Calculated properties

* orthorhombic Y$_{2}$Cu$_{3}$Ga (Imm2): DFT-r2SCAN mean atoms-in-molecules (AIM) basin volume for Y 16.4 Å³, mean atoms-in-molecules (AIM) basin volume for Cu 20.1 Å³, mean atoms-in-molecules (AIM) basin volume for Ga 22.1 Å³
* hexagonal LaScZn$_{4}$ (P6/mmm): DFT-r2SCAN mean atoms-in-molecules (AIM) basin volume for La 25.0 Å³, mean atoms-in-molecules (AIM) basin volume for Sc 11.7 Å³, mean atoms-in-molecules (AIM) basin volume for Zn 21.0 Å³
* Mo2Pt (C2/m): DFT-r2SCAN mean atoms-in-molecules (AIM) basin volume for Mo 14.2 Å³, mean atoms-in-molecules (AIM) basin volume for Pt 17.6 Å³
* orthorhombic PdAu$_{5}$Zn$_{6}$ (Immm): DFT-r2SCAN mean atoms-in-molecules (AIM) basin volume for Pd 17.2 Å³, mean atoms-in-molecules (AIM) basin volume for Au 19.8 Å³, mean atoms-in-molecules (AIM) basin volume for Zn 11.3 Å³